DFT results

compound; space group; case; theory; remark; result
Hf2ZrNb2N5; I4mm; -; PET-OMAD-S (machine-learned potential); -; cell volume per atom 11.1 Å³ per atom
manganese gallium sulfide; -; sheet; PBE+rVV10L; -; "electronic density of states near the Fermi level (within about 0.2 eV) 0.282 states/eV per atom; electron spin polarization in an energy window around EF 16.16 %; largest atomic spin magnetic moment 3.955 μB"
Sr4La2Mn6O13; Fmmm; -; PBE+U; -; E_form -2.61 eV per atom
Nb2WMo2; R-3m; -3% biaxial strain in the (0001) plane, other dimensions held; r2SCAN meta-GGA; -; "avg. NN distance rNN 2.694 angstrom; shortest Mo nearest-neighbour distance 2.684 angstrom; maximum first-shell bond length around molybdenum 2.801 angstrom"
HfVS4; C2/m; spins alternating (010) planes; DFT (PBE); doubtful: it includes the strain energy of another functional's geometry; energy relative to the ferromagnetically initialized configuration 6.07 meV per V atom
TiTa; Cmmm; -1.2% uniaxial strain along [100]; DFT (PBE); -; "a 3.237 angstrom; b-axis length 4.669 angstrom; c 4.667 angstrom; calculated density 10.77 g/cc; avg. NN distance rNN 2.840 angstrom; shortest Ta nearest-neighbour distance 2.840 angstrom"
CsInSe3; P2_1/c; -; HSE06@PBE; -; theoretical Eg^dir 2.350 eV
HfOHCl; Pmm2; -; BLYP; -; E_form -1.22 eV per atom